troilite FeS by DFT-r2SCAN → effective hole mass parallel to the ab plane 7.6 m₀, c-axis hole mass m_h,c 3.7 m₀
CoRhS₄ (No. 14) by DFT-r2SCAN → Co 3d electron count per atom (filled states) 7.7, E_F-referenced center of mass of the occupied Co 3d partial DOS -2.25 eV, Rh 4d electron count per atom (filled states) 7.9, E_F-referenced center of mass of the occupied Rh 4d partial DOS -4.00 eV, S 3p electron count per atom (filled states) 4.2, E_F-referenced center of mass of the occupied S 3p partial DOS -5.68 eV
Na2MgCl4 (Pbam) by r²SCAN shifted to the HSE06 gap → optical absorption edge at 1 μm⁻¹ (direct transitions only) 6.48 eV, calculated absorption edge offset above E_g 0.08 eV, optical absorption edge at 10 μm⁻¹ (direct transitions only) 7.28 eV, coefficient of direct absorption for 589 nm light 0.00 per μm, theoretical maximum power conversion efficiency of a 0.5 μm thick solar cell from direct absorption 0.0 %
Ba₂MgTe₃O₁₂ (No. 166) by DFT-r2SCAN → heat of formation -1.84 eV per atom
PbAc₂I₂ (No. 166) by r²SCAN+rVV10 → average electron effective mass 0.41 m₀
LiPd₂AgH₂ (No. 65) by DFT-r2SCAN → bare Drude plasma energy 5.79 eV, lowest of the three principal unscreened plasma energies 5.38 eV, energy of the lowest-lying plasmon 1.56 eV, width of the transparency window above the plasmon 0.00 eV, total solar absorptance of an opaque surface 43 %, light transmittance τ_v of a 10 nm layer 34 %
α-GdB₃O₆ by DFT-r2SCAN → magnetic moment per atom 0.70 μB per atom
K4PbO4 (P-1) by DFT-r2SCAN → elastic constant C44 12.3 GPa, elastic constant C55 14.0 GPa, elastic constant C66 16.5 GPa, elastic constant C14 -2.4 GPa, elastic constant C15 4.4 GPa, elastic constant C16 0.5 GPa
Ba2PtCu (P21/m) by DFT-r2SCAN → (ρλ)_max (worst transport axis) 30.1 ×10⁻¹⁶ Ω m²
Ba₂MgPd₄Ge₃ (No. 115) by DFT-r2SCAN → avg. Bader vol. (Ba) 24.9 Å3, avg. Bader vol. (Mg) 7.2 Å3, avg. Bader vol. (Pd) 23.9 Å3, avg. Bader vol. (Ge) 20.4 Å3
CaGaSi (I41md) by DFT-r2SCAN → heat of formation -0.51 eV per atom
ScIrSi₂ (No. 62) by DFT-r2SCAN → Sc 3d electron count per atom (filled states) 2.0, E_F-referenced center of mass of the occupied Sc 3d partial DOS -2.75 eV, Ir 5d electron count per atom (filled states) 8.1, E_F-referenced center of mass of the occupied Ir 5d partial DOS -3.90 eV, Si 3p electron count per atom (filled states) 2.9, E_F-referenced center of mass of the occupied Si 3p partial DOS -4.50 eV
Li₄NiTiO₆ (No. 5) by r²SCAN+U → energy above the hull (EAH) 16 meV/atom, D_calc 3.80 g/cm^3
CaPd4Zn2 (Fmmm) by DFT-r2SCAN → bare Drude plasma energy 4.77 eV, lowest of the three principal unscreened plasma energies 4.01 eV, energy of the lowest-lying plasmon 8.82 eV, plasmonic FOM (−Re ε/Im ε) at 633 nm 0.34, total solar absorptance of an opaque surface 37 %, light transmittance τ_v of a 10 nm layer 26 %
NiMnTe₃ (No. 148) by DFT-r2SCAN → Ni 3d electron count per atom (filled states) 8.8, E_F-referenced center of mass of the occupied Ni 3d partial DOS -2.34 eV, Mn 3d electron count per atom (filled states) 5.5, E_F-referenced center of mass of the occupied Mn 3d partial DOS -3.46 eV, Te 5s electron count per atom (filled states) 1.9, E_F-referenced center of mass of the occupied Te 5s partial DOS -11.63 eV
CrP₂O₈ (No. 15) by DFT-HSE06 → calculated E_g 1.91 eV